With HSE06@PBE, we obtain for a freestanding sheet of LiSbO₂ [P4mm] (4 layers) (remark: doubtful) an E_vac − E_CBM of 3.41 eV.
With PBEsol, we obtain for Zn on the Ni site in NiCO₃ [R3̄c] (1 in 8) a theoretical widest gap in the density of states around E_F of 1.433 eV and a theoretical HOMO-LUMO energy gap ΔE_HL of 1.433 eV.
Calculations on ZrTi₄N₅(001) surface [I4/m] (8.6 Å film) with PBEsol yield a mean density of states in a window of roughly ±0.2 eV centred on E_F of 0.467 states/eV per atom.
With PBEsol, we obtain for TeO₂(001) surface [P4₃2₁2] (9.3 Å film) a nearest-neighbor distance averaged over all atoms of 1.894 Å, a slab thickness d between the centres of the outermost atoms of 7.391 Å and a shortest nearest-neighbor distance of 1.856 Å.